## Mn$_{3}$Ge$_{2}$Sb [Cmcm, #63]
DFT-r2SCAN results
magnetic moment: 1.62 μB/atom

## KNaCr2O4 [Imma]
DFT-r2SCAN results
formation energy: -2.08 eV/atom

## MoMnB2 [I4_1md, No. 109]
DFT-r2SCAN results
formation energy: -0.47 eV/atom

## CrBe$_{4}$Al [P3m1, #156]
DFT-PBEsol results
largest atomic moment: 1.74 μB
magnetisation: 0.19 T
size of the spin polarisation at Fermi level: 44 %

## Li$_{6}$CoAl$_{3}$ [Pmm2, #25]
DFT-PBE results
magnetic moment: 0.06 μB/atom

## CeNi2 [Fd-3m]
DFT-PBE results
magnetic moment: 0.00 μB/atom

## LiRhSi$_{2}$O$_{6}$ [C2/c, #15]
DFT-r2SCAN results
density: 4.17 g/cm³
energy above competing phases: 31 meV/atom
cohesive energy: 5.71 eV/atom

## LiBiF$_{4}$ [I4$_{1}$/a, #88], gap: HSE06, wavelength: 589, thickness: 500
r2SCAN with independent particles and HSE06's gap, where absorption reaches 1 per μm results
remark: by direct transitions alone, 0.26 eV above the indirect gap
photon energy at which absorption reaches 1 per μm: 6.53 eV